Computed values

LDA gives a nanosheet of tetradymite-type Bi$_2$Se$_2$Te (2L) an IP of 5.5 eV.

r²SCAN gives a nanosheet of ordered Ba$_{0.5}$Sr$_{0.5}$FI an IP of 7.1 eV.